First-principles data

Crystal & Case & Method & Remark & High-frequency dielectric constant along a & Relative permittivity at optical frequencies for E ∥ b & ε^∞_cc \\
\hline
rocksalt MgO with 1 Mg replaced by Be in a supercell of 16 formula units & (111) film at +2% biaxial strain, space group Cm, pseudocubic axes a ≤ b ≤ c & PBEsol on r²SCAN+rVV10 geometries & this method missed its lab check & 3.21 & 3.21 & 3.21 \\
perovskite SrTiO3 with 4 Ca for Sr in 8 formula units & one quasi-random cell, (001) film at +3% biaxial strain, space group Pm, pseudocubic axes a ≤ b & PBEsol on r²SCAN+rVV10 geometries & this method missed its lab check; for one orientation of the dopants & 5.18 & 5.40 & 5.77 \\
rutile cell of 8 TiO$_2$ formula units with 2 Ti replaced with Ga and 1 O atom removed & lowest arrangement found, (001) film at 0% biaxial strain, space group Cm, the ideal rutile cell's axes a ≤ b & PBEsol on r²SCAN+rVV10 geometries & this method missed its lab check & 6.11 & 6.11 & 7.01 \\
(110)-oriented rock-salt MgO/BeO superlattice & 1 and 1 cation planes in turn, stress-free, space group P21, pseudocubic axes a ≤ b & PBEsol & the same calculation in PBEsol on the r2SCAN+rVV10 structure missed its lab check; the rock-salt cell is probably only metastable & 3.08 & 3.02 & 3.11 \\
rutile TiO2 with 1 Mg for Ti and 1 O vacancy in 8 formula units & lowest arrangement found, (110) film clamped to the lattice of IrO2, space group P1, the ideal rutile cell's axes a ≤ b & LDA & the same calculation in PBEsol on the r2SCAN+rVV10 structure missed its lab check; for one orientation of the dopants & 6.24 & 6.31 & 6.66 \\
rutile TiO2 with 1 B for Ti and 1 interstitial H in 8 formula units & lowest arrangement found, stress-free, space group P1, the ideal rutile cell's axes a ≤ b & PBEsol on r²SCAN+rVV10 geometries & this method missed its lab check & 6.30 & 6.23 & 7.41 \\
CaZrO$_3$ perovskite & (001) film at -2% biaxial strain, space group P21/m, pseudocubic axes a ≤ b & PBEsol on r²SCAN+rVV10 geometries & this method missed its lab check & 4.72 & 4.62 & 4.74 \\
(Ca, F) co-doped rutile TiO$_2$ with 1 Ca replacing Ti and 2 F replacing O in 8 formula units & lowest arrangement found, stress-free, space group P1, the ideal rutile cell's axes a ≤ b & PBEsol on r²SCAN+rVV10 geometries & this method missed its lab check & 5.98 & 5.85 & 6.77 \\
KNbO$_3$ perovskite & stress-free, space group R3m, pseudocubic axes a ≤ b ≤ c & PBEsol & the same calculation in PBEsol on the r2SCAN+rVV10 structure missed its lab check; one mode may be slightly unstable & 5.55 & 5.57 & 5.57 \\
rutile cell of 16 TiO$_2$ formula units with 2 Ti replaced with Al and 1 O atom removed & lowest arrangement found, (001) film at -2% biaxial strain, space group Fmm2, the ideal rutile cell's axes a ≤ b & LDA & the same calculation in PBEsol on the r2SCAN+rVV10 structure missed its lab check; the rutile cell can't hold a distortion that may lower it & 6.42 & 6.42 & 7.70 \\
anatase TiO$_2$ supercell of 8 formula units with 2 La and 1 Mo substituting for Ti & lowest arrangement found, stress-free, space group P1, the ideal anatase cell's axes a ≤ b & PBEsol on r²SCAN+rVV10 geometries & this method missed its lab check; the anatase cell is probably only metastable; the anatase cell is partly reconstructed & 5.37 & 5.69 & 5.04 \\
perovskite SrHfO3 with 1 Al for Hf and 1 F for O in 8 formula units & lowest arrangement found, stress-free, space group P1, pseudocubic axes a ≤ b ≤ c & PBEsol on r²SCAN+rVV10 geometries & this method missed its lab check & 4.31 & 4.31 & 4.27 \\
perovskite (SrTiO$_3$)_4 containing 1 Sr-site La and 1 Ti-site Al & lowest arrangement found, (001) film clamped to the lattice of SrMoO3, space group P1, pseudocubic axes a ≤ b & PBEsol & the same calculation in PBEsol on the r2SCAN+rVV10 structure missed its lab check; for one orientation of the dopants & 5.52 & 5.55 & 5.65 \\
TiO$_2$ (rutile phase, 8-f.u. supercell, 1 Ti replaced with Zr) & (101) film clamped to the lattice of MoO2, space group P1, the ideal rutile cell's axes & PBEsol & the same calculation in PBEsol on the r2SCAN+rVV10 structure missed its lab check; for one orientation of the dopants & 6.11 & 6.36 & 7.90 \\
anatase TiO$_2$ supercell of 8 formula units with 1 Be and 1 W substituting for Ti & lowest arrangement found, stress-free, space group P1, the ideal anatase cell's axes a ≤ b & PBEsol & the same calculation in PBEsol on the r2SCAN+rVV10 structure missed its lab check & 6.15 & 6.27 & 5.79 \\
perovskite LaYbO3 & stress-free, space group Pnma, pseudocubic axes a ≤ b ≤ c & LDA & the same calculation in PBEsol on the r2SCAN+rVV10 structure missed its lab check & 4.52 & 4.75 & 4.75 \\
CaTiO$_3$ (perovskite, 8 f.u. cell, 4 Hf in place of Ti) & one quasi-random cell, stress-free, space group P1, pseudocubic axes a ≤ b ≤ c & PBEsol on r²SCAN+rVV10 geometries & this method missed its lab check & 5.05 & 5.10 & 5.09 \\
perovskite SrHfO3 with 6 Ca for Sr in 8 formula units & one quasi-random cell, stress-free, space group P21/m, pseudocubic axes a ≤ b ≤ c & PBEsol on r²SCAN+rVV10 geometries & this method missed its lab check & 4.40 & 4.44 & 4.48 \\
(001)-oriented SrTiO$_3$/CaTiO$_3$ perovskite superlattice & 1 and 1 cation planes in turn, stress-free, space group Pmc21, pseudocubic axes a ≤ b & LDA & the same calculation in PBEsol on the r2SCAN+rVV10 structure missed its lab check & 6.25 & 6.25 & 6.28 \\
anatase TiO2 with 1 In for Ti and 1 Ta for Ti in 8 formula units & lowest arrangement found, stress-free, space group P2, the ideal anatase cell's axes a ≤ b & PBEsol & the same calculation in PBEsol on the r2SCAN+rVV10 structure missed its lab check; its symmetry isn't settled & 6.23 & 6.23 & 5.68 \\
SrTiO$_3$ (perovskite, 4 f.u. cell, 1 Zr in place of Ti) & (111) film at 0% biaxial strain, space group P1, pseudocubic axes a ≤ b ≤ c & PBEsol & the same calculation in PBEsol on the r2SCAN+rVV10 structure missed its lab check; for one orientation of the dopants & 5.59 & 5.60 & 5.47 \\
SrTiO$_3$ (perovskite, 4 f.u. cell, 1 Zr in place of Ti) & (001) film clamped to the lattice of SrVO3, space group P4, pseudocubic axes a ≤ b & LDA & the same calculation in PBEsol on the r2SCAN+rVV10 structure missed its lab check; for one orientation of the dopants & 5.78 & 5.78 & 5.38 \\
Al/V co-substituted rutile TiO$_2$ (1 Al and 1 V per 8 f.u., each replacing one Ti) & lowest arrangement found, stress-free, space group P1, the ideal rutile cell's axes a ≤ b & LDA & the same calculation in PBEsol on the r2SCAN+rVV10 structure missed its lab check & 6.72 & 6.83 & 7.85 \\
rutile TiO2 & (111) film clamped to the lattice of SnO2, space group Cc, the ideal rutile cell's axes a ≤ b & PBEsol & the same calculation in PBEsol on the r2SCAN+rVV10 structure missed its lab check & 6.15 & 6.15 & 7.92 \\